transition-state theory on PBE0-D3(BJ) run on gas-phase reaction Cu(NEtMe) → Cu(NHMe) + C2H4 (remark: not checked against measurements) finished: log10(k∞/s⁻¹) at 200 °C = -10.3, log10(k∞/s⁻¹) at 300 °C = -6.2, log10(k∞/s⁻¹) at 400 °C = -3.3
r²SCAN+rVV10 run on α-cristobalite SiO2(101) with 4.9 single silanols per nm², band of the bend of CH bonded to two C (the 5th highest in wavenumber of 7 such; one mode per cell) at the reacting site after the step O-H* + SiPh(OMe)3 → O-SiPh(OMe)2* + MeOH, 1.6 nm² cell (remark: such values missed their lab check in r2SCAN+rVV10; the product may have lower forms) finished: wave number (harmonic) = 940 1/cm, harmonic wavenumber with deuterium substituted for hydrogen = 770 1/cm
LAK on r²SCAN geometries run on low-density amorphous structure of InGaZnO₄ at 5.24 grams per cubic centimetre, O atom (bonded to 2 In and 2 Zn; 3.92 Å from the defect) at an O vacancy (charge +2; the missing O was bonded to 1 In, 2 Ga and 1 Zn; nearest metals Ga at 1.9 Å, Ga at 2.0 Å, Zn at 2.1 Å, In at 2.5 Å and Zn at 3.7 Å) (remark: such values missed their lab check; a learned potential made the glass; includes a lasting rearrangement of the glass) finished: electric quadrupole coupling constant C_Q of the O-17 nucleus = -2.11 MHz
scalar-relativistic CCSD(T) run on isolated neutral Sc–Co atom pair, lowest state found, impact parameter b = 0, vs. Ecm (remark: not checked against measurements) finished: minimum internuclear distance at a collision energy of 1000 eV = 0.507 Å, minimum internuclear distance at a collision energy of 3000 eV = 0.3404 Å
r²SCAN with HSE06 band edges run on zirconium oxide in Pca2₁, #29, interstitial Ru, growth conditions chosen to minimise the dopant's formation energy, Ru chemical potential 0 eV referenced to the element (remark: a lower state may be missing; not checked against measurements) finished: defect formation energy with EF halfway between the VBM and CBM = 4.08 eV
hybrid DFT (HSE06) run on La₃Ru₈B₆ in Fmmm, #69, r²SCAN geometry, a < b < c setting finished: (ρ₀λ)_a, constant mean free path = 14.0 ×10⁻¹⁶ Ω m², ρ₀λ product along b (constant mean free path approximation) = 21.3 ×10⁻¹⁶ Ω m², ρ₀λ product along c (constant mean free path approximation) = 23.0 ×10⁻¹⁶ Ω m², constant-mean-free-path ρλ (harmonic mean over the three principal axes) = 18.5 ×10⁻¹⁶ Ω m²
rev-vdW-DF2//r²SCAN+rVV10 run on a-Si₃N₄ with 4.3 F/nm² and 4.3 NH/nm², reaction RuO4 → RuO4* (in which the surface's N-Si bond parts), simulation cell cross-section 1.16 nm² (remark: not checked against measurements; its edge-sharing tetrahedra may be unusually reactive; one patch of a glass that a learned potential made; the slab has a lower form) finished: reaction energy before product desorption, relative to the separated reactants = 0.02 eV
r²SCAN molecular dynamics run on (0001) face of graphite, one impact of a neutral 14 eV Ar atom, projectile launched 45° from the normal, aimed to miss one top-layer carbon atom by 1.26 Å and another by 0.43 Å, 0 K substrate, taken when the projectile feels the strongest force (remark: one trajectory, not a mean) finished: projectile force F_proj = 11.7 eV/Å, distance from the impinging particle to its closest carbon neighbor = 2.06 Å, projectile depth d below the host's uppermost atom (d < 0 above it) = -1.74 Å, Ek(projectile) = 8.03 eV
DFT (PBEsol) run on Ce-doped t-HfO₂ (P42/nmc, 12.5% Ce on cation sites), zero pressure, one Hf₂₈Ce₄O₆₄ SQS (remark: the same calculation in r2SCAN+rVV10 missed its lab check; the tetragonal cell is distorted, and is tetragonal only on average) finished: total energy relative to the ferroelectric orthorhombic phase (Pca21) = 35.0 meV per formula unit
rev-vdW-DF2 run on adsorbed Co monomer on clean NiSi(010) (Miller indices referred to the Pnma cell with shortest edge b) (remark: the same calculation in r2SCAN+rVV10 missed its lab check on metal adatoms; functionals disagree on its spin; the thin slab distorts; the surface is metastable, as it has a lower form) finished: E_ads (vs. isolated atom, negative = bound) = -5.438 eV
ωB97M-V//ωB97X-D3(BJ) run on gas-phase electron-impact dissociative ionization e + CF₃CF=CHF → F⁺ + CHFCFCF₂ + 2e, parent molecule: (Z)-1,2,3,3,3-pentafluoropropene finished: thermochemical threshold Eth(0 K) = 22.47 eV
ωB97M-V//ωB97X-D3(BJ) run on gaseous [MgF2]2, name: magnesium difluoride dimer finished: F 2p weight in the hole orbital created by vertical ionization = 99 %, rms radius of the hole orbital for vertical ionization = 3.2 Å
r²SCAN + T-matrix and Boltzmann transport run on wurtzite aluminium nitride, interstitial Mo, charge state 0, defect concentration 1×10²⁰ cm⁻³, orientational average (remark: this method missed its lab check) finished: LTC at room temperature with the defect modelled as massless and altering only the interatomic force constants = 194 W/(m·K)
detailed balance with unit sticking on optB88-vdW//rev-vdW-DF2 run on SiBr3N(CH3)2 adsorbed on Si-terminated TaSi2(10-12) (remark: the same calculation in rev-vdW-DF2 missed its lab check on binding energies) finished: desorption rate constant at 200 °C, log10(k/s⁻¹) = 9.3, desorption rate constant at 300 °C, log10(k/s⁻¹) = 10.8, desorption rate constant at 400 °C, log10(k/s⁻¹) = 11.9
r²SCAN+rVV10 run on Sc-substituted polar orthorhombic ZrO₂ with Sc on 6.25% of cation sites and 1.56% of the O sites vacant to compensate it, (111) film with εxx = εyy = -2% in the film plane, one Zr₃₀Sc₂O₆₃ SQS supercell, all polar units switched together via the tetragonal phase finished: transition-state cell volume normalized per cation site = 33.35 Å3, calculated Eg (at the transition state) = 4.15 eV
DFT (r2SCAN) run on amorphous In-Ga-Zn oxide (In:Ga:Zn = 1:1:2), Ga atom (bonded to 4 O; 3.79 Å from the defect) at an O vacancy (charge +2; the missing O was bonded to 1 In, 1 Ga and 2 Zn; nearest metals Zn at 2.4 Å, In at 2.5 Å, Zn at 2.7 Å, Zn at 2.9 Å and Ga at 3.0 Å) (remark: such values missed their lab check; a learned potential made the glass; includes a lasting rearrangement of the glass) finished: ⁷¹Ga NMR quadrupolar coupling parameter C_Q = -10.8 MHz, electric field gradient asymmetry parameter = 0.67
hybrid DFT (HSE06) run on V_O + H near the interface of a-Al₂O₃ on a-InGa₃Zn₂O₈, d_int = 0.3 Å (in a-InGa₃Zn₂O₈, from interface #1) (remark: one site in one model; the passivant doesn't stay bonded at the defect; its depth differs with its charge) finished: net spin magnetic moment in charge state +2 = 1 μ_B, length of the shortest bond formed by the H atom, with O, charge state +2 = 0.970 Å, intrinsic atomic orbital (IAO) partial charge of H in charge state +2 = 0.39 e, highest Hirshfeld atomic spin density, on Ga, q = +2 = 0.27 μ_B
r²SCAN+rVV10 run on theta-Al₂O₃ (001) slab model (space group C2/m, 8 cation layers, no substrate), Miller indices referred to a 11.8 × 2.9 × 5.6 Å cell, clean surface (remark: not checked against measurements) finished: mean metal–ligand bond distance ⟨d⟩ in metal layer 1 numbered from the surface and averaged over the two faces = 1.839 Å, mean metal–ligand bond distance ⟨d⟩ in metal layer 2 numbered from the surface and averaged over the two faces = 1.839 Å, mean metal–ligand bond distance ⟨d⟩ in metal layer 3 numbered from the surface and averaged over the two faces = 1.846 Å, mean metal–ligand bond distance ⟨d⟩ in metal layer 4 numbered from the surface and averaged over the two faces = 1.850 Å
DFT (r2SCAN) run on amorphous indium gallium zinc oxide with an atomic ratio of In:Ga:Zn = 1:1:4, Zn atom (bonded to 4 O; 3.20 Å from the defect) at an O vacancy (charge +2; the missing O was bonded to 2 In, 1 Ga and 1 Zn; nearest metals In at 1.9 Å, Zn at 2.0 Å, Ga at 2.4 Å, In at 2.6 Å and Zn at 3.2 Å) (remark: not checked against measurements; a learned potential made the glass; without the cell's charged background, about 0.2 eV higher per unit of positive charge; with the core hole its sign may differ) finished: initial-state ΔBE(Zn 1s) vs. the Zn mean in the defect-free film = 0.23 eV, initial-state Zn 1s core-level binding energy shift relative to the same atom in the defect-free structure = -0.19 eV
HSE06 on r²SCAN geometries run on amorphous GaZnO_x (Ga/Zn = 1/2), interstitial H (charge 0; as H on metal; nearest metals Zn at 1.7 Å, Zn at 1.8 Å, Zn at 1.9 Å, Zn at 2.8 Å and Zn at 3.5 Å) (remark: not checked against measurements; a learned potential made the glass; the structure isn't a minimum in HSE06; this form is never the stable one in HSE06) finished: In, Ga and H hyperfine-induced ESR width (SD of the full spectrum about its centre) = 12.4 mT, standard deviation of the full EPR spectrum due to In, Ga and H hyperfine splittings excluding the largest-contributing nucleus = 0.4 mT, spin PR (fraction of the ~160-atom supercell) = 0.039
HSE06 on r²SCAN geometries run on Cd-doped InAs (F-43m, 5.6×10²⁰ cm⁻³, 3.12% of In sites substituted), non-SOC calculation, ordered array of charge-neutral dopants, undoped r2SCAN+rVV10 cell parameters (remark: not checked against measurements) finished: valence-band shift ΔEv relative to the undoped crystal, aligned at the host cores = 0.083 eV, Bloch character retained by the valence band edge = 98 %, VBM weight on Cd = 1.7 %, doping-induced conduction band edge shift (aligned at the host cores) = 0.069 eV, Bloch spectral weight of the CB edge = 99 %, Cd-projected weight of the conduction-band edge = 1.1 %
optB86b-vdW on r²SCAN geometries run on niobium subnitride in P-31m, #162, substitutional Al on the Nb site (remark: not checked against measurements) finished: solution energy of Al relative to bulk Al and bulk Nb = 1.30 eV
DFT (PBEsol) run on SrPtSn in Pnma, #62, relaxed using the r2SCAN functional, b the shortest axis and c the longest finished: areal ballistic conductance for transport normal to the (001) plane = 0.315 ×10¹⁵ S/m², areal ballistic conductance for transport normal to the (100) plane = 0.261 ×10¹⁵ S/m², areal ballistic conductance for transport normal to the (010) plane = 0.350 ×10¹⁵ S/m², areal ballistic conductance for transport normal to the (110) plane = 0.330 ×10¹⁵ S/m², areal ballistic conductance for transport normal to the (101) plane = 0.303 ×10¹⁵ S/m², areal ballistic conductance for transport normal to the (011) plane = 0.354 ×10¹⁵ S/m²
PBE0-D3(BJ)//ωB97X-D3(BJ) run on gas-phase dissociative electron attachment e⁻ + AsH2(SMe) → AsH(SMe) + H⁻ (remark: not checked against measurements) finished: thermochemical threshold Eth(0 K) = 2.15 eV
RPBE on rescaled PBEsol geometries run on (335) nickel disilicide surface, CaF₂ structure, non-reconstructed, cut off-axis from (111), complete Si–Ni–Si sandwich atop each terrace, step-edge termination with the third lowest PBEsol energy midway between the Si-rich and Ni-rich limits, fewest neighbors on Ni (4), 1 fewer Si per edge repeat than bulk and terraces account for (remark: not checked against measurements) finished: work function = 4.38 eV
r²SCAN ΔSCF run on diamond cubic elemental silicon, pair made of a substitutional Bi impurity and a Si interstitial, charge +1, atom: Si with 6 Si at 2.44 to 3.01 Å and 1 Bi at 2.62 Å, part of the defect (remark: such values missed their lab check; one k-point can split like atoms by about 0.3 eV; the frozen core may make Si's shifts 10 to 20% too large) finished: Si 2p BE shift vs. pristine crystal = 0.69 eV, Si 2p BE shift due to initial-state effects, relative to the perfect lattice = 0.93 eV, final-state relaxation contribution to the Si 2p BE shift from the perfect-lattice value = -0.24 eV
r²SCAN+rVV10 run on vacancy-compensated Zr-doped AlN in the layered hexagonal phase, kept flat, with 6.25% Zr and 2.08% vacancies per cation site, zero pressure, one Al₄₄Zr₃N₄₈ SQS finished: cell volume normalized per cation site = 20.01 Å3, c/a ratio = 1.258
DD-PBE0 run on interstitial O in amorphous In-Ga-Zn oxide (In:Ga:Zn = 2:3:1), at a site where it rests at charge 0 as a peroxide ion, with O bonded to In at 2.11 Å, In at 2.17 Å, and O bonded to In at 2.12 Å, In at 2.12 Å, Fermi level at the conduction band minimum, against ½O2 (remark: a learned potential made the glass; not checked against measurements, and a related check on crystals missed; one site in one model) finished: formation energy of the defect in the 0 charge state = 1.30 eV, formation energy of the defect in the -2 charge state = -2.19 eV
r²SCAN ΔSCF on HSE06 geometries run on Si3N4 on Si(111), N atom (bonded to 1 H at 1.02 Å and 3 Si at 1.82 to 1.88 Å; 5.2 Å into the amorphous Si3N4 from the interface) in a stack (remark: atoms' shifts narrowly missed their lab check; one small model of the interface) finished: N 1s core-level shift with respect to the mean binding energy in the a-Si₃N₄ interior = 2.07 eV
HSE06 + Boltzmann transport with a constant relaxation time run on V2GaC in P63/mmc, r2SCAN structure (remark: the same calculation in r2SCAN missed its lab check on Hall coefficients for a constant mean free path) finished: ordinary low-field Hall coefficient RH for B ∥ a at 295 K (negative for electrons) = -3.64 ×10⁻¹⁰ m³/C, low-field ordinary Hall coeff. (295 K, B ∥ c, n-type negative) = 0.278 ×10⁻¹⁰ m³/C, orientation-averaged normal Hall coefficient at 295 K (low field, negative for n-type conduction) = -2.33 ×10⁻¹⁰ m³/C
ωB97M-V//ωB97X-D3(BJ) run on gas-phase proton-transfer reaction TaF₅ + HI → TaF₄I + HF finished: quantum tunnelling correction factor at 100 °C from the Eckart model for the highest transition state = 1, quantum tunnelling correction factor at 200 °C from the Eckart model for the highest transition state = 1, quantum tunnelling correction factor at 300 °C from the Eckart model for the highest transition state = 1, quantum tunnelling correction factor at 400 °C from the Eckart model for the highest transition state = 1
r²SCAN+rVV10//rev-vdW-DF2 run on SiH₃OH on Mo(111) (remark: the same calculation in rev-vdW-DF2 missed its lab check) finished: energy of adsorption (negative = exothermic) = -2.08 eV, energy of formation from H₂O(g), SiH₄(g) and H₂(g) = -2.75 eV